Relaxed structures from a DFT study of BAs (F-43m); in uniaxial strain normal to (111)

They can include metastable forms, forms that only their symmetry keeps from distorting, and reference structures, such as a clean host or a free molecule. Many lattices were held, and may come from another functional.

The crystal (BAs), relaxed in r2SCAN with its uniaxial tensile strain held at 1.2% and no other strain:
{"group": "R3m", "cell": {"a": 3.384, "c": 8.389}, "sites": [["As", "3a", 0, 0, 0.7503], ["B", "3a", 0, 0, 0.9997]]}

The crystal (BAs), relaxed in r2SCAN with its uniaxial tensile strain held at 3% and no other strain:
{"group": "R3m", "cell": {"a": 3.384, "c": 8.538}, "sites": [["As", "3a", 0, 0, 0.7506], ["B", "3a", 0, 0, 0.9994]]}

The crystal (BAs), relaxed in r2SCAN with its uniaxial tensile strain held at 6% and no other strain:
{"group": "R3m", "cell": {"a": 3.384, "c": 8.787}, "sites": [["As", "3a", 0, 0, 0.7508], ["B", "3a", 0, 0, 0.9992]]}

The crystal (BAs), relaxed in r2SCAN with its uniaxial tensile strain held at 9% and no other strain:
{"group": "R3m", "cell": {"a": 3.384, "c": 9.036}, "sites": [["As", "3a", 0, 0, 0.7504], ["B", "3a", 0, 0, 0.9996]]}

The crystal (BAs), relaxed in r2SCAN with its uniaxial tensile strain held at 12% and no other strain:
{"group": "R3m", "cell": {"a": 3.384, "c": 9.284}, "sites": [["As", "3a", 0, 0, 0.7496], ["B", "3a", 0, 0, 0.0004]]}

The crystal (BAs), relaxed in r2SCAN with its uniaxial tensile strain held at 18% and no other strain:
{"group": "R3m", "cell": {"a": 3.384, "c": 9.782}, "sites": [["As", "3a", 0, 0, 0.7449], ["B", "3a", 0, 0, 0.0051]]}

The crystal (BAs), relaxed in r2SCAN with its uniaxial tensile strain held at 16.5% and no other strain:
{"group": "R3m", "cell": {"a": 3.384, "c": 9.657}, "sites": [["As", "3a", 0, 0, 0.7467], ["B", "3a", 0, 0, 0.0033]]}

The crystal (BAs), relaxed in r2SCAN with its uniaxial tensile strain held at 15% and no other strain:
{"group": "R3m", "cell": {"a": 3.384, "c": 9.533}, "sites": [["As", "3a", 0, 0, 0.7478], ["B", "3a", 0, 0, 0.0022]]}

The crystal (BAs), relaxed in PBEsol with its uniaxial tensile strain held at 1.2% and no other strain:
{"group": "R3m", "cell": {"a": 3.371, "c": 8.355}, "sites": [["As", "3a", 0, 0, 0.2497], ["B", "3a", 0, 0, 0.0003]]}

The crystal (BAs), relaxed in PBEsol with its uniaxial tensile strain held at 3% and no other strain:
{"group": "R3m", "cell": {"a": 3.371, "c": 8.504}, "sites": [["As", "3a", 0, 0, 0.2493], ["B", "3a", 0, 0, 0.0007]]}

The crystal (BAs), relaxed in PBEsol with its uniaxial tensile strain held at 6% and no other strain:
{"group": "R3m", "cell": {"a": 3.371, "c": 8.752}, "sites": [["As", "3a", 0, 0, 0.249], ["B", "3a", 0, 0, 0.001]]}

The crystal (BAs), relaxed in PBEsol with its uniaxial tensile strain held at 9% and no other strain:
{"group": "R3m", "cell": {"a": 3.371, "c": 8.999}, "sites": [["As", "3a", 0, 0, 0.2491], ["B", "3a", 0, 0, 0.0009]]}

The crystal (BAs), relaxed in PBEsol with its uniaxial tensile strain held at 12% and no other strain:
{"group": "R3m", "cell": {"a": 3.371, "c": 9.247}, "sites": [["As", "3a", 0, 0, 0.2499], ["B", "3a", 0, 0, 0.0001]]}

The crystal (BAs), relaxed in PBEsol with its uniaxial tensile strain held at 18% and no other strain:
{"group": "R3m", "cell": {"a": 3.371, "c": 9.742}, "sites": [["As", "3a", 0, 0, 0.2538], ["B", "3a", 0, 0, 0.9962]]}

The crystal (BAs), relaxed in PBEsol with its uniaxial tensile strain held at 16.5% and no other strain:
{"group": "R3m", "cell": {"a": 3.371, "c": 9.619}, "sites": [["As", "3a", 0, 0, 0.2523], ["B", "3a", 0, 0, 0.9977]]}

The crystal (BAs), relaxed in PBEsol with its uniaxial tensile strain held at 15% and no other strain:
{"group": "R3m", "cell": {"a": 3.371, "c": 9.495}, "sites": [["As", "3a", 0, 0, 0.2514], ["B", "3a", 0, 0, 0.9986]]}

The crystal (BAs), relaxed in RPBE with its uniaxial tensile strain held at 1.2% and no other strain:
{"group": "R3m", "cell": {"a": 3.422, "c": 8.483}, "sites": [["As", "3a", 0, 0, 0.2497], ["B", "3a", 0, 0, 0.0003]]}

The crystal (BAs), relaxed in RPBE with its uniaxial tensile strain held at 3% and no other strain:
{"group": "R3m", "cell": {"a": 3.422, "c": 8.633}, "sites": [["As", "3a", 0, 0, 0.2494], ["B", "3a", 0, 0, 0.0006]]}

The crystal (BAs), relaxed in RPBE with its uniaxial tensile strain held at 6% and no other strain:
{"group": "R3m", "cell": {"a": 3.422, "c": 8.885}, "sites": [["As", "3a", 0, 0, 0.2493], ["B", "3a", 0, 0, 0.0007]]}

The crystal (BAs), relaxed in RPBE with its uniaxial tensile strain held at 9% and no other strain:
{"group": "R3m", "cell": {"a": 3.422, "c": 9.136}, "sites": [["As", "3a", 0, 0, 0.2496], ["B", "3a", 0, 0, 0.0004]]}

The crystal (BAs), relaxed in RPBE with its uniaxial tensile strain held at 12% and no other strain:
{"group": "R3m", "cell": {"a": 3.422, "c": 9.388}, "sites": [["As", "3a", 0, 0, 0.2506], ["B", "3a", 0, 0, 0.9994]]}

The crystal (BAs), relaxed in RPBE with its uniaxial tensile strain held at 18% and no other strain:
{"group": "R3m", "cell": {"a": 3.422, "c": 9.891}, "sites": [["As", "3a", 0, 0, 0.2555], ["B", "3a", 0, 0, 0.9945]]}

The crystal (BAs), relaxed in RPBE with its uniaxial tensile strain held at 16.5% and no other strain:
{"group": "R3m", "cell": {"a": 3.422, "c": 9.765}, "sites": [["As", "3a", 0, 0, 0.2536], ["B", "3a", 0, 0, 0.9964]]}

The crystal (BAs), relaxed in RPBE with its uniaxial tensile strain held at 15% and no other strain:
{"group": "R3m", "cell": {"a": 3.422, "c": 9.639}, "sites": [["As", "3a", 0, 0, 0.2525], ["B", "3a", 0, 0, 0.9975]]}

The crystal (BAs), relaxed in RPBE with its uniaxial tensile strain held at 14.25% and no other strain:
{"group": "R3m", "cell": {"a": 3.422, "c": 9.576}, "sites": [["As", "3a", 0, 0, 0.2518], ["B", "3a", 0, 0, 0.9982]]}
